* (10$\bar{1}$1)-oriented rhombohedral In$_3$Se$_2$ surface in R$\bar{3}$m, 3.5 Å film: TM (remark: doubtful: it includes the strain energy of another functional's geometry) surface energy 0.57 J/m²
* (001)-oriented monoclinic ScBN$_2$ surface in C2/m, 9.8 Å film: DFT-r2SCAN surface energy 0.51 J/m²
* (100)-oriented tetragonal Zr$_2$AuGe$_2$ surface in P4/mbm, 10.2 Å film: DFT-r2SCAN surface energy 1.61 J/m²
* (101)-oriented tetragonal Ba$_3$In$_2$O$_4$S$_2$ surface in I4/mmm, 8.4 Å film: r2SCAN+D3(BJ)-ATM surface energy 0.90 J/m²
* rhombohedral SrTiF$_6$ (strontium hexafluorotitanate) in R$\bar{3}$m, (11$\bar{2}$0)-oriented surface, 10.7 Å film: DFT-HSE06 surface energy 0.12 J/m²
* (111)-oriented L12-ordered AgCu$_3$ surface, 8.6 Å film: DFT-HSE06 (remark: doubtful: it includes the strain energy of another functional's geometry) surface energy 1.05 J/m²
* (001)-oriented triclinic Sr$_7$Ca$_3$ surface in P$\bar{1}$, 10.2 Å film: optB88-vdW (remark: doubtful: it includes the strain energy of another functional's geometry) surface energy 0.49 J/m²
* (10$\bar{1}$0)-oriented hexagonal TaNbN$_2$ surface in P$\bar{6}$2m, 5.9 Å film: DFT-PBEsol surface energy 3.27 J/m²
* (11$\bar{2}$0)-oriented rhombohedral Y$_4$PdCu$_2$Zn surface in R$\bar{3}$m, 12.2 Å film: DFT-PBEsol surface energy 1.20 J/m²
* (100)-oriented tetragonal BeTl$_2$SiTe$_4$ surface in I$\bar{4}$2m, 8.3 Å film: MS0 (remark: doubtful: it includes the strain energy of another functional's geometry) surface energy 0.15 J/m²
* (010)-oriented monoclinic SnGeBi$_2$Se$_5$ surface in Cm, 11.6 Å film: DFT (LDA) (remark: doubtful: it includes the strain energy of another functional's geometry) surface energy 0.27 J/m²
* (11$\bar{2}$0)-oriented hexagonal AuInBi surface in P6$_3$mc, 9.0 Å film: PET-OMat-S (machine-learned potential) (remark: doubtful) surface energy 0.25 J/m²
* (11$\bar{2}$0)-oriented trigonal CoAuIn surface in P3m1, 4.4 Å film: PBEsol+SOC surface energy 0.86 J/m²
* Ca2LaGa6 in P6/mmm, (10-10) surface, 12.7 Å film: DFT-r2SCAN surface energy 1.25 J/m²
* NaAgF2 in C2/m, (100) surface, 13.6 Å film: DFT-PBEsol surface energy 0.20 J/m²
* K2Pb2Ge2O7 in P-3, (10-10) surface, 10.0 Å film: DFT-PBEsol surface energy 0.58 J/m²